Calculated properties

r2SCAN shifted to the HSE06 gap run on FrNO2 (#152) finished: photon energy at which the direct absorption coefficient reaches 1 μm⁻¹ = 4.44 eV, calculated excess of the optical onset over the energy gap = 0.19 eV, photon energy at which the direct absorption coefficient reaches 10 μm⁻¹ = 6.43 eV, linear absorption coefficient (direct transitions, 589 nm) = 0.00 per μm, ideal solar cell efficiency for a 0.5 μm thick absorber with direct absorption only = 0.0 %
r2SCAN shifted to the HSE06 gap run on Bi2GeO5 (#36) finished: photon energy at which the direct absorption coefficient reaches 1 μm⁻¹ = 3.92 eV, calculated excess of the optical onset over the energy gap = 0.16 eV, photon energy at which the direct absorption coefficient reaches 10 μm⁻¹ = 5.17 eV, linear absorption coefficient (direct transitions, 589 nm) = 0.00 per μm, ideal solar cell efficiency for a 0.5 μm thick absorber with direct absorption only = 0.1 %
r2SCAN shifted to the HSE06 gap with spin–orbit coupling run on Li2PbSnCl6 (R3) finished: photon energy at which the direct absorption coefficient reaches 1 μm⁻¹ = 3.92 eV, calculated excess of the optical onset over the energy gap = 0.10 eV, photon energy at which the direct absorption coefficient reaches 10 μm⁻¹ = 4.01 eV, linear absorption coefficient (direct transitions, 589 nm) = 0.00 per μm, ideal solar cell efficiency for a 0.5 μm thick absorber with direct absorption only = 0.1 %
r2SCAN+rVV10 shifted to the HSE06 gap run on AcLa2Cs3Se6 (#12) finished: photon energy at which the direct absorption coefficient reaches 1 μm⁻¹ = 3.25 eV, calculated excess of the optical onset over the energy gap = 0.26 eV, photon energy at which the direct absorption coefficient reaches 10 μm⁻¹ = 3.41 eV, linear absorption coefficient (direct transitions, 589 nm) = 0.00 per μm, ideal solar cell efficiency for a 0.5 μm thick absorber with direct absorption only = 2.4 %
r2SCAN shifted to the HSE06 gap run on Ca2Ta2O7 (C2/m) finished: photon energy at which the direct absorption coefficient reaches 1 μm⁻¹ = 6.44 eV, calculated excess of the optical onset over the energy gap = 0.15 eV, photon energy at which the direct absorption coefficient reaches 10 μm⁻¹ = 6.47 eV, linear absorption coefficient (direct transitions, 589 nm) = 0.00 per μm, ideal solar cell efficiency for a 0.5 μm thick absorber with direct absorption only = 0.0 %
r2SCAN shifted to the HSE06 gap with spin–orbit coupling run on Bi3AsO7 (C2221) finished: photon energy at which the direct absorption coefficient reaches 1 μm⁻¹ = 2.92 eV, calculated excess of the optical onset over the energy gap = 0.27 eV, photon energy at which the direct absorption coefficient reaches 10 μm⁻¹ = 3.43 eV, linear absorption coefficient (direct transitions, 589 nm) = 0.00 per μm, ideal solar cell efficiency for a 0.5 μm thick absorber with direct absorption only = 5.2 %
r2SCAN shifted to the HSE06 gap run on BaCaGa4O8 (P-31m) finished: photon energy at which the direct absorption coefficient reaches 1 μm⁻¹ = 4.65 eV, calculated excess of the optical onset over the energy gap = 0.08 eV, photon energy at which the direct absorption coefficient reaches 10 μm⁻¹ = 5.61 eV, linear absorption coefficient (direct transitions, 589 nm) = 0.00 per μm, ideal solar cell efficiency for a 0.5 μm thick absorber with direct absorption only = 0.0 %
r2SCAN shifted to the HSE06 gap run on Ba7H12I2 (P-6) finished: photon energy at which the direct absorption coefficient reaches 1 μm⁻¹ = 4.27 eV, calculated excess of the optical onset over the energy gap = 0.18 eV, photon energy at which the direct absorption coefficient reaches 10 μm⁻¹ = 4.63 eV, linear absorption coefficient (direct transitions, 589 nm) = 0.00 per μm, ideal solar cell efficiency for a 0.5 μm thick absorber with direct absorption only = 0.0 %
r2SCAN shifted to the HSE06 gap run on Cs3OsH7 (Fmm2) finished: photon energy at which the direct absorption coefficient reaches 1 μm⁻¹ = 3.75 eV, calculated excess of the optical onset over the energy gap = 0.37 eV, photon energy at which the direct absorption coefficient reaches 10 μm⁻¹ = 3.99 eV, linear absorption coefficient (direct transitions, 589 nm) = 0.00 per μm, ideal solar cell efficiency for a 0.5 μm thick absorber with direct absorption only = 0.5 %
r2SCAN+rVV10 shifted to the HSE06 gap run on NbF5 (Pnma) finished: photon energy at which the direct absorption coefficient reaches 1 μm⁻¹ = 7.54 eV, calculated excess of the optical onset over the energy gap = 0.44 eV, photon energy at which the direct absorption coefficient reaches 10 μm⁻¹ = 7.80 eV, linear absorption coefficient (direct transitions, 589 nm) = 0.00 per μm, ideal solar cell efficiency for a 0.5 μm thick absorber with direct absorption only = 0.0 %
r2SCAN shifted to the HSE06 gap run on BaMg(CO3)2 (R-3) finished: photon energy at which the direct absorption coefficient reaches 1 μm⁻¹ = 7.34 eV, calculated excess of the optical onset over the energy gap = 1.09 eV, photon energy at which the direct absorption coefficient reaches 10 μm⁻¹ = 8.12 eV, linear absorption coefficient (direct transitions, 589 nm) = 0.00 per μm, ideal solar cell efficiency for a 0.5 μm thick absorber with direct absorption only = 0.0 %
r2SCAN+rVV10 shifted to the HSE06 gap run on Ag3NaBr4 (#121) finished: photon energy at which the direct absorption coefficient reaches 1 μm⁻¹ = 3.00 eV, calculated excess of the optical onset over the energy gap = 0.03 eV, photon energy at which the direct absorption coefficient reaches 10 μm⁻¹ = 4.62 eV, linear absorption coefficient (direct transitions, 589 nm) = 0.00 per μm, ideal solar cell efficiency for a 0.5 μm thick absorber with direct absorption only = 4.6 %
r2SCAN shifted to the HSE06 gap run on Ca2(C2O4)Cl2·2H2O (#12) finished: photon energy at which the direct absorption coefficient reaches 1 μm⁻¹ = 5.40 eV, calculated excess of the optical onset over the energy gap = 0.14 eV, photon energy at which the direct absorption coefficient reaches 10 μm⁻¹ = 6.26 eV, linear absorption coefficient (direct transitions, 589 nm) = 0.00 per μm, ideal solar cell efficiency for a 0.5 μm thick absorber with direct absorption only = 0.0 %
r2SCAN shifted to the HSE06 gap run on NaLi6SbO6 (R-3m) finished: photon energy at which the direct absorption coefficient reaches 1 μm⁻¹ = 5.25 eV, calculated excess of the optical onset over the energy gap = 0.57 eV, photon energy at which the direct absorption coefficient reaches 10 μm⁻¹ = 5.78 eV, linear absorption coefficient (direct transitions, 589 nm) = 0.00 per μm, ideal solar cell efficiency for a 0.5 μm thick absorber with direct absorption only = 0.0 %
r2SCAN+rVV10 shifted to the HSE06 gap run on GaMgLa3Se7 (#173) finished: photon energy at which the direct absorption coefficient reaches 1 μm⁻¹ = 3.15 eV, calculated excess of the optical onset over the energy gap = 0.37 eV, photon energy at which the direct absorption coefficient reaches 10 μm⁻¹ = 3.42 eV, linear absorption coefficient (direct transitions, 589 nm) = 0.00 per μm, ideal solar cell efficiency for a 0.5 μm thick absorber with direct absorption only = 3.0 %
r2SCAN+U shifted to the HSE06 gap run on FeZnP2O7 (#2) finished: photon energy at which the direct absorption coefficient reaches 1 μm⁻¹ = 5.53 eV, calculated excess of the optical onset over the energy gap = 1.42 eV, photon energy at which the direct absorption coefficient reaches 10 μm⁻¹ = 6.58 eV, linear absorption coefficient (direct transitions, 589 nm) = 0.00 per μm, ideal solar cell efficiency for a 0.5 μm thick absorber with direct absorption only = 0.0 %